Within DFT (r2SCAN), Sc7N [R-3m] is found to have a net spin moment of 0.05 μB/atom.
ThCo [I41/amd] was studied in DFT (r2SCAN), where its net spin moment equals 0.00 μB/atom.
Within r2SCAN+rVV10, AlSnO2 [I4/mmm] is found to have a net spin moment of 0.00 μB/atom.
Within DFT (r2SCAN), ZrFe4P2 [P42/mnm] is found to have a net spin moment of 1.34 μB/atom.
B1 InN was studied in DFT (r2SCAN), where its net spin moment equals 0.00 μB/atom.
Within DFT (r2SCAN), Ti4Si [P-1] is found to have a net spin moment of 0.00 μB/atom.
Within r2SCAN+U, Fe11O16 [Pm] is found to have a net spin moment of 0.89 μB/atom.
Within r2SCAN+rVV10, HfO(NO3)2 [P2_1] is found to have a net spin moment of 0.00 μB/atom.
Within DFT (r2SCAN), IrO2 [Pa-3] is found to have a net spin moment of 0.21 μB/atom.
Within DFT (PBEsol), MgCrN2 [R-3m] is found to have a net spin moment of 0.00 μB/atom.
TaFe2As3 [Pmn2_1] was studied in r2SCAN+rVV10, where its net spin moment equals 0.11 μB/atom.
Within r2SCAN+rVV10, AlZrMoS5 [R-3m] is found to have a net spin moment of 0.01 μB/atom.
NbWCo2 [P2_1/m] was studied in DFT (r2SCAN), where its net spin moment equals 0.00 μB/atom.
Within r2SCAN+rVV10, Ga2RuOS2 [Cm] is found to have a net spin moment of 0.00 μB/atom.
Within r2SCAN+U, Mn6W2O9 [P-31m] is found to have a net spin moment of 0.00 μB/atom.
CrI2 [I4_1/amd] was studied in r2SCAN+rVV10, where its net spin moment equals 0.00 μB/atom.
LiMgSc5V2N8 [P3m1] was studied in DFT (PBEsol) (remark: the magnetic order is undecided), where its net spin moment equals 0.00 μB/atom.
Be4SiN4 [Pmma] was studied in DFT (r2SCAN), where its net spin moment equals 0.00 μB/atom.
Within hybrid DFT (HSE06), Cs2MnS2 [Ibam] is found to have a net spin moment of 0.00 μB/atom.
CaMnFeNbN4 [P-42_1m] was studied in DFT (r2SCAN), where its net spin moment equals 0.00 μB/atom.
AgNiF4 [I41md] was studied in DFT (r2SCAN), where its net spin moment equals 0.00 μB/atom.
Within DFT (r2SCAN), Ruddlesden-Popper Sr3Mo2O7 [I4/mmm] is found to have a net spin moment of 0.00 μB/atom.
CuZr2N3 [P63/mmc] was studied in DFT (r2SCAN), where its net spin moment equals 0.00 μB/atom.
Within DFT (r2SCAN), Ca4SiO2 [C2/m] is found to have a net spin moment of 0.00 μB/atom.